Simulation summary

Within r²SCAN, the (010) surface of AgCd2GaS4 (Cm) is found to have an ionization energy of 5.88 eV. Within r²SCAN, a (110) slab of CoBe2 (Fd-3m) is found to have a surface energy γ of 2.58 J m-2.